DFT results

[DFT (r2SCAN)] orthorhombic Ca3InN3 (Cmcm): ⟨V_Bader⟩(Ca) = 13.2 Å3, ⟨V_Bader⟩(In) = 24.6 Å3, ⟨V_Bader⟩(N) = 18.4 Å3
[r²SCAN+rVV10] cubic Rb6SrCl8 (Fm-3m): ⟨V_Bader⟩(Rb) = 28.6 Å3, ⟨V_Bader⟩(Sr) = 18.6 Å3, ⟨V_Bader⟩(Cl) = 38.5 Å3
[DFT (r2SCAN)] orthorhombic RbY(TeO3)2 (Pnma): ⟨V_Bader⟩(Rb) = 25.2 Å3, ⟨V_Bader⟩(Y) = 12.6 Å3, ⟨V_Bader⟩(Te) = 21.3 Å3, ⟨V_Bader⟩(O) = 16.9 Å3
[r²SCAN+rVV10] rhombohedral Na2TlPmI6 (R3): ⟨V_Bader⟩(Na) = 10.2 Å3, ⟨V_Bader⟩(Tl) = 33.5 Å3, ⟨V_Bader⟩(Pm) = 20.3 Å3, ⟨V_Bader⟩(I) = 54.6 Å3
[r²SCAN+rVV10] monoclinic Ba4CuInS6 (P21/c): ⟨V_Bader⟩(Ba) = 26.8 Å3, ⟨V_Bader⟩(Cu) = 15.6 Å3, ⟨V_Bader⟩(In) = 17.5 Å3, ⟨V_Bader⟩(S) = 31.4 Å3
[r²SCAN+rVV10] rhombohedral MgTlP (R-3m): ⟨V_Bader⟩(Mg) = 6.6 Å3, ⟨V_Bader⟩(Tl) = 31.7 Å3, ⟨V_Bader⟩(P) = 36.7 Å3
[r²SCAN+rVV10] rhombohedral Sc3CF3 (R-3): ⟨V_Bader⟩(Sc) = 10.6 Å3, ⟨V_Bader⟩(C) = 17.5 Å3, ⟨V_Bader⟩(F) = 12.9 Å3
[DFT (r2SCAN)] rhombohedral CaHf2Zn9 (R-3m): ⟨V_Bader⟩(Ca) = 13.6 Å3, ⟨V_Bader⟩(Hf) = 17.1 Å3, ⟨V_Bader⟩(Zn) = 16.6 Å3
[r²SCAN+rVV10] hexagonal niobium(IV) selenide (NbSe2) (P63mc): ⟨V_Bader⟩(Nb) = 13.9 Å3, ⟨V_Bader⟩(Se) = 26.6 Å3
[DFT (r2SCAN)] Rb6CdF8 (Fm-3m): ⟨V_Bader⟩(Rb) = 25.9 Å3, ⟨V_Bader⟩(Cd) = 14.8 Å3, ⟨V_Bader⟩(F) = 17.4 Å3
[DFT (r2SCAN)] monoclinic MnFe3Al (P21/c): ⟨V_Bader⟩(Mn) = 13.0 Å3, ⟨V_Bader⟩(Fe) = 13.4 Å3, ⟨V_Bader⟩(Al) = 9.8 Å3
[DFT (r2SCAN)] monoclinic Ca3Ge2As4 (P21/c): ⟨V_Bader⟩(Ca) = 14.6 Å3, ⟨V_Bader⟩(Ge) = 18.4 Å3, ⟨V_Bader⟩(As) = 35.2 Å3
[r²SCAN+rVV10] orthorhombic K2Ag2HfS4 (C222): ⟨V_Bader⟩(K) = 22.5 Å3, ⟨V_Bader⟩(Ag) = 22.2 Å3, ⟨V_Bader⟩(Hf) = 13.6 Å3, ⟨V_Bader⟩(S) = 32.1 Å3
[r²SCAN+U] triclinic vanadium disulfate (V(SO4)2) (P1): ⟨V_Bader⟩(V) = 7.0 Å3, ⟨V_Bader⟩(S) = 3.6 Å3, ⟨V_Bader⟩(O) = 15.0 Å3
[DFT (r2SCAN)] orthorhombic Y2AuSe (Cmcm): ⟨V_Bader⟩(Y) = 16.1 Å3, ⟨V_Bader⟩(Au) = 32.5 Å3, ⟨V_Bader⟩(Se) = 32.0 Å3
[DFT (r2SCAN)] cubic BaZn13 (Fm-3c): ⟨V_Bader⟩(Ba) = 25.3 Å3, ⟨V_Bader⟩(Zn) = 15.5 Å3